Compound  Space group  Case  Functional  Remark  Substitution energy [eV]
tetragonal Al2Ti  I41/amd  Mo replacing Al (Mo_Al) (next to 8 Al and 4 Ti), sublattice concentration 1/16  r²SCAN  -  0.66
orthorhombic La2BaTe4  Cmcm  Sb replacing Te (Sb_Te) (next to 2 Ba and 2 La), sublattice concentration 1/16  HSE  -  2.35
tetragonal PdYAs  P4/nmm  Sb replacing As (Sb_As), sublattice concentration 1/8  GGA-PBEsol  -  0.53
delafossite InAgO2  -  Sc replacing In (Sc_In), sublattice concentration 1/7  PET-OMat-S (machine-learned potential)  -  -4.62
monoclinic Al2Te2ClI  Cm  Ti replacing Al (Ti_Al) (next to 1 Cl), sublattice concentration 1/12  HSE06+D3(BJ)  doubtful: it includes the strain energy of another functional's geometry  -0.21
orthorhombic NiCo2Rb2S4  Fmmm  Fe replacing Ni (Fe_Ni), sublattice concentration 1/4  PET-OMat-S (machine-learned potential)  -  0.11
monoclinic Sn3Ge2  C2  As replacing Sn (As_Sn) (site 1 of 6), sublattice concentration 1/18  DFT-LDA  doubtful: it includes the strain energy of another functional's geometry  0.29
tetragonal In2FeSe4  I-4  Cu replacing Fe (Cu_Fe), sublattice concentration 1/5  BEEF-vdW  doubtful: it includes the strain energy of another functional's geometry  -0.26
TiNb2Ga4  I4/mmm  W substituting for Ti, 1 in 4  PET-OMat-S (machine-learned potential)  -  2.42
monoclinic TiZrTe4  P2/m  Ga replacing Ti (Ga_Ti), sublattice concentration 1/4  DFT-LDA  doubtful: it includes the strain energy of another functional's geometry  2.35
trigonal GeBiTe3  P-31m  P replacing Te (P_Te), sublattice concentration 1/18  r2SCAN+D3(BJ)-ATM  -  1.20
LaAg3Al2  P6/mmm  In substituting for Al, 1 in 12  BLYP  doubtful: it includes the strain energy of another functional's geometry  0.58
trigonal Al2WNb3C2  P3m1  Si replacing C (Si_C) (next to 6 Nb), sublattice concentration 1/8  r2SCAN+SOC  doubtful: it includes the strain energy of another functional's geometry  3.68
triclinic In2Au2Ca  P-1  Cd replacing In (Cd_In) (5-fold site), sublattice concentration 1/12  HSE  -  0.14
tetragonal GaHg2AgTe4  I-42m  Cd replacing Hg (Cd_Hg), sublattice concentration 1/8  r2SCAN+D4+SOC  doubtful: it includes the strain energy of another functional's geometry  -0.62
monoclinic AlIn2PSb2  Cm  Si replacing Al (Si_Al) (next to 2 P and 2 Sb), sublattice concentration 1/6  GGA-PBEsol  -  1.33
FeCo2NiSe6  R3  Mn substituting for Co (site 2 of 2), 1 in 6  GGA-PBEsol  -  0.03
trigonal Al3AuPt2Zr3  P31m  Ni replacing Pt (Ni_Pt), sublattice concentration 1/6  DFT-LDA  doubtful: it includes the strain energy of another functional's geometry  1.29
hexagonal PbMgSSe  P-6m2  Sb replacing S (Sb_S) (next to 6 Mg), sublattice concentration 1/8  r2SCAN+rVV10  -  3.32
orthorhombic AlLiSi2O6  C222  S replacing O (S_O) (3-fold site), sublattice concentration 1/18  HSE  doubtful: it includes the strain energy of another functional's geometry  4.14
hexagonal Al3PdZr2  P63/mmc  Li replacing Pd (Li_Pd), sublattice concentration 1/6  mBEEF  doubtful: it includes the strain energy of another functional's geometry  2.19
tetragonal SnSi7Ge8  P-4m2  Pb replacing Si (Pb_Si) (site 3 of 4), sublattice concentration 1/14  HSE  -  0.90
monoclinic GaIn2As3  Pm  S replacing As (S_As) (site 3 of 6), sublattice concentration 1/12  OFR2  doubtful: it includes the strain energy of another functional's geometry  -0.11
cubic Laves phase Rh2La  -  Au replacing Rh (Au_Rh), sublattice concentration 1/16  MACE-MPA-0 (machine-learned potential)  -  -0.06
rhombohedral Si2GeSn  R-3m  Co replacing Si (Co_Si) (next to 3 Ge and 1 Sn), sublattice concentration 1/16  r2SCAN+rVV10  -  1.75
tetragonal Ag6GeSO8  I41/amd  Cd replacing Ag (Cd_Ag) (4-fold site), sublattice concentration 1/12  SevenNet-0+D3(BJ) (machine-learned potential)  -  -1.43
monoclinic Sn4Pb2S3Se3  P2/m  In replacing Sn (In_Sn) (site 1 of 2), sublattice concentration 1/8  r²SCAN  doubtful: the cells may differ in a second way, such as a distortion that only some of them made, so their differences needn't come from the stated change  -0.09
orthorhombic RbIO3  Pmn21  P replacing O (P_O) (2-fold site), sublattice concentration 1/24  HSE  -  4.50
La5Ru3Ga2  I213  Pb substituting for Ga, 1 in 8  r²SCAN  doubtful  0.30
cubic SnTi3  Pm-3m  Zr replacing Sn (Zr_Sn), sublattice concentration 1/8  GGA-PBEsol  -  1.46
trigonal Fe3CrSb4  P-3m1  In replacing Sb (In_Sb) (next to 3 Cr and 3 Fe), sublattice concentration 1/16  r2SCAN+rVV10  doubtful: it includes the strain energy of another functional's geometry  0.35
tetragonal YSr4Se5  I4/m  S replacing Se (S_Se) (next to 4 Sr and 2 Y), sublattice concentration 1/15  r²SCAN  -  -0.19